Computed values

Compound & Space group & Case & Theory & Remark & Result \\
\hline
orthorhombic Ca2Si & Pnma & interstitial H, in the growth that favours it most & r2SCAN with HSE06 band edges & - & ΔE$_f$(q = +1) with the Fermi energy at the VBM 0.61 eV; ΔE$_f$(q = -1) with the Fermi energy at the VBM 1.19 eV \\
Zn4B6O13 & I-43m & N on O's site, site 2a at 0 0 0, in the growth that favours it most & r2SCAN with HSE06 band edges & further charges may be stable & ΔE$_f$(q = 0) with the Fermi energy at the VBM 2.10 eV; ΔE$_f$(q = -1) with the Fermi energy at the VBM 4.12 eV \\
diopside-type CaMgGe$_2$O$_6$ & - & point defect $\mathrm{Mn_{Mg}}$, in the growth that favours it most & r2SCAN with HSE06 band edges & - & ΔE$_f$(q = +2) with the Fermi energy at the VBM -4.71 eV; ΔE$_f$(q = +1) with the Fermi energy at the VBM -2.90 eV; ΔE$_f$(q = 0) with the Fermi energy at the VBM -0.03 eV \\
InAlSb2 & I-42d & Al vacancy, in the growth that favours it most & r2SCAN+rVV10 with HSE06 band edges & further charges may be stable & ΔE$_f$(q = +1) with the Fermi energy at the VBM 2.14 eV; ΔE$_f$(q = 0) with the Fermi energy at the VBM 2.70 eV; ΔE$_f$(q = -1) with the Fermi energy at the VBM 2.81 eV; ΔE$_f$(q = -2) with the Fermi energy at the VBM 3.23 eV; ΔE$_f$(q = -3) with the Fermi energy at the VBM 3.95 eV \\
Ca2MgAs2 & Cmc21 & Cr on Mg's site, in the growth that favours it most & r2SCAN+rVV10 with HSE06 band edges & - & ΔE$_f$(q = +3) with the Fermi energy at the VBM 0.56 eV; ΔE$_f$(q = +2) with the Fermi energy at the VBM 0.01 eV; ΔE$_f$(q = +1) with the Fermi energy at the VBM 0.08 eV; ΔE$_f$(q = 0) with the Fermi energy at the VBM 0.55 eV; ΔE$_f$(q = -1) with the Fermi energy at the VBM 1.51 eV \\
2H-GaS & - & point defect $\mathrm{P_{S}}$, in the growth that favours it most & r2SCAN+rVV10 with HSE06 band edges & - & ΔE$_f$(q = +1) with the Fermi energy at the VBM 2.18 eV; ΔE$_f$(q = 0) with the Fermi energy at the VBM 1.50 eV; ΔE$_f$(q = -1) with the Fermi energy at the VBM 2.03 eV \\
inverse spinel Mg$_2$SnO$_4$ & Imma, No. 74 & point defect $\mathrm{N_{O}}$, site 8i at 0.23 0.25 0.0, in the growth that favours it most & r2SCAN with HSE06 band edges & - & ΔE$_f$(q = +1) with the Fermi energy at the VBM 2.44 eV; ΔE$_f$(q = 0) with the Fermi energy at the VBM 3.36 eV; ΔE$_f$(q = -1) with the Fermi energy at the VBM 5.84 eV \\
sulvanite Cu$_3$VS$_4$ & P$\bar{4}$3m, No. 215 & point defect $\mathrm{H_{i}}$, in the growth that favours it most & r2SCAN with HSE06 band edges & - & ΔE$_f$(q = +1) with the Fermi energy at the VBM 1.05 eV; ΔE$_f$(q = 0) with the Fermi energy at the VBM 1.95 eV; ΔE$_f$(q = -1) with the Fermi energy at the VBM 3.93 eV \\